Simulation summary

| Crystal | Symmetry | Method | Remark | Result |
|---|---|---|---|---|
| lutetium niobate | P-4m2, tetragonal | DFT (r2SCAN) | doubtful | effective mass of electrons 0.67 m₀ |
| ScNbMnCo | P4mm | DFT (LDA) | doubtful | mean density of states in a window of roughly ±0.2 eV centred on EF 0.446 states/eV per atom |